Simulation summary

Task: estimate the r2SCAN+rVV10 result for Br8 Ca3 Hg1 in R3̄m.
Answer: electron density of states mass 0.42 m_e, effective density of conduction states at 300 K 6.9e+18 per cm³, distance to the next conduction band 2.76 eV, hole mass 2.0 m_e, hole density of states mass 7.0 m_e and effective density of valence states at 300 K 4.7e+20 per cm³

Q: What does DFT-r2SCAN give for Mg1 S8 V4 in P1̄?
A: The electron density of states mass is 5.4 m_e, the effective density of conduction states at 300 K is 3.1e+20 per cm³, the distance to the next conduction band of its spin is 0.01 eV, the distance to the conduction bottom of the other spin is 0.29 eV, the hole mass is 1.4 m_e and the hole density of states mass is 0.92 m_e.